First-principles data

PBE+D3(BJ) predicts that Ga$_{3}$In$_{9}$Se$_{6}$Te$_{5}$S (P31m) has an energy of mixing from In3GaSe2S2 and In3GaSe2Te2 in the P3m1 structure of 0.188 meV/atom.